Pt2La3Ca in Pmc21, orthorhombic was studied in r2SCAN, where its nearest-neighbour La–Pt distance equals 2.89 Å and its nearest-neighbour Ca–Pt distance equals 2.97 Å. Within r²SCAN+U+rVV10, VSn2F8 in C2/m, monoclinic is found to have a nearest-neighbour V–F distance of 1.77 Å and a nearest-neighbour Sn–F distance of 2.19 Å. Ag6Mg in R-3m, rhombohedral was studied in r2SCAN, where its closest Ag–Ag contact distance equals 2.82 Å and its nearest-neighbour Mg–Ag distance equals 2.83 Å. TiRhEu2O6 in C2/m, monoclinic was studied in r2SCAN, where its nearest-neighbour Ti–O distance equals 1.95 Å, its nearest-neighbour Rh–O distance equals 2.02 Å and its nearest-neighbour Eu–O distance equals 2.39 Å. Within r²SCAN+rVV10, ThTcCl in R-3m is found to have a closest Tc–Tc contact distance of 2.47 Å, a nearest-neighbour Th–Tc distance of 2.95 Å and a nearest-neighbour Th–Cl distance of 2.99 Å. Within r²SCAN+rVV10, CaSr3P3 in P213, cubic is found to have a nearest-neighbour Ca–P distance of 2.95 Å and a nearest-neighbour Sr–P distance of 3.01 Å. Zn2NaRb3F9 in P-3m1, trigonal was studied in r2SCAN, where its nearest-neighbour Zn–F distance equals 1.94 Å, its nearest-neighbour Na–F distance equals 2.25 Å and its nearest-neighbour Rb–F distance equals 2.88 Å. Within r2SCAN, CuZrSc2 in P4/mmm, tetragonal is found to have a nearest-neighbour Sc–Cu distance of 2.81 Å and a closest Zr–Zr contact distance of 3.19 Å. Within r2SCAN, ordered Ba0.5Sr0.5O in R-3m, rhombohedral is found to have a nearest-neighbour Sr–O distance of 2.62 Å and a nearest-neighbour Ba–O distance of 2.73 Å. SnLa2O5 in Pbam, orthorhombic was studied in r2SCAN, where its nearest-neighbour Sn–O distance equals 2.07 Å and its nearest-neighbour La–O distance equals 2.38 Å. TaLaSi3 in P63/mmc, hexagonal was studied in r2SCAN, where its closest Si–Si contact distance equals 2.41 Å, its nearest-neighbour Ta–Si distance equals 2.63 Å and its nearest-neighbour La–Si distance equals 3.13 Å. YAgZn11 in C2/m was studied in r2SCAN, where its closest Zn–Zn contact distance equals 2.54 Å, its nearest-neighbour Ag–Zn distance equals 2.57 Å and its nearest-neighbour Y–Zn distance equals 3.14 Å. In4CuPd in P4/mmm, tetragonal was studied in r2SCAN, where its nearest-neighbour Cu–In distance equals 2.73 Å and its nearest-neighbour Pd–In distance equals 2.76 Å. Within r2SCAN, Ru5CrSc6 in Cmmm, orthorhombic is found to have a nearest-neighbour Sc–Ru distance of 2.72 Å and a nearest-neighbour Sc–Cr distance of 2.83 Å. Ba3Al2Ge2 in Immm was studied in r2SCAN, where its closest Al–Al contact distance equals 2.59 Å, its nearest-neighbour Al–Ge distance equals 2.59 Å, its nearest-neighbour Ba–Al distance equals 3.52 Å and its nearest-neighbour Ba–Ge distance equals 3.52 Å. CoYGe in Pnma, orthorhombic was studied in r2SCAN, where its nearest-neighbour Co–Ge distance equals 2.45 Å and its nearest-neighbour Y–Co distance equals 2.86 Å. HfZr3Sb4 in R3 was studied in r2SCAN, where its nearest-neighbour Hf–Sb distance equals 2.95 Å and its nearest-neighbour Zr–Sb distance equals 2.95 Å. MoCuBa2O6 in I4/mmm, tetragonal was studied in r²SCAN+U, where its nearest-neighbour Mo–O distance equals 1.91 Å, its nearest-neighbour Cu–O distance equals 2.00 Å and its nearest-neighbour Ba–O distance equals 2.79 Å. Pb2FrCl5 in I4/mcm, tetragonal was studied in r²SCAN+rVV10, where its nearest-neighbour Pb–Cl distance equals 2.78 Å and its nearest-neighbour Fr–Cl distance equals 3.60 Å. Within r²SCAN+rVV10, AlYBa2S5 in Cmc21, orthorhombic is found to have a nearest-neighbour Al–S distance of 2.20 Å, a nearest-neighbour Y–S distance of 2.62 Å and a nearest-neighbour Ba–S distance of 3.10 Å. Within r2SCAN, Ti11Ba4O26 in P1, triclinic is found to have a nearest-neighbour Ti–O distance of 1.69 Å and a nearest-neighbour Ba–O distance of 2.62 Å. Tl4Pd3Cl10 in I-42d was studied in r²SCAN+rVV10, where its nearest-neighbour Pd–Cl distance equals 2.30 Å and its nearest-neighbour Tl–Cl distance equals 3.12 Å. Within r2SCAN, Zn11IrHf in C2/m, monoclinic is found to have a closest Zn–Zn contact distance of 2.51 Å, a nearest-neighbour Ir–Zn distance of 2.53 Å and a nearest-neighbour Hf–Zn distance of 3.03 Å. Ba2As3O6Br in P21/m, monoclinic was studied in r2SCAN, where its nearest-neighbour As–O distance equals 1.70 Å, its nearest-neighbour Ba–O distance equals 2.60 Å and its nearest-neighbour Ba–Br distance equals 3.41 Å. C11H9ClN4O4 in P-1 was studied in r²SCAN+rVV10, where its nearest-neighbour C–Cl distance equals 1.73 Å. Au3Si in Pmmn, orthorhombic was studied in r2SCAN, where its nearest-neighbour Au–Si distance equals 2.51 Å. Within r2SCAN, Mn4Nb3Ti in P4/mmm, tetragonal is found to have a nearest-neighbour Nb–Mn distance of 2.60 Å and a nearest-neighbour Ti–Mn distance of 2.62 Å. Sr8As5I in I-4, tetragonal was studied in r²SCAN+rVV10, where its nearest-neighbour Sr–As distance equals 3.06 Å and its nearest-neighbour Sr–I distance equals 3.34 Å. Within r²SCAN+U, Cr2Ca3Si4O14 in C2/c, monoclinic is found to have a nearest-neighbour Si–O distance of 1.59 Å, a nearest-neighbour Cr–O distance of 1.90 Å and a nearest-neighbour Ca–O distance of 2.18 Å. Within r2SCAN, InPd9Sb2 in P4/mmm, tetragonal is found to have a nearest-neighbour Pd–Sb distance of 2.79 Å, a closest Pd–Pd contact distance of 2.81 Å and a nearest-neighbour Pd–In distance of 2.84 Å. In2Au8Ge in Immm, orthorhombic was studied in r2SCAN, where its closest Au–Au contact distance equals 2.82 Å, its nearest-neighbour Au–In distance equals 2.82 Å and its nearest-neighbour Au–Ge distance equals 2.83 Å. C3H5N3O4S in P-1, triclinic was studied in r²SCAN+rVV10, where its nearest-neighbour H–N distance equals 1.01 Å, its nearest-neighbour C–H distance equals 1.09 Å, its nearest-neighbour C–O distance equals 1.21 Å, its nearest-neighbour C–N distance equals 1.31 Å, its nearest-neighbour O–N distance equals 1.42 Å and its nearest-neighbour O–S distance equals 1.43 Å.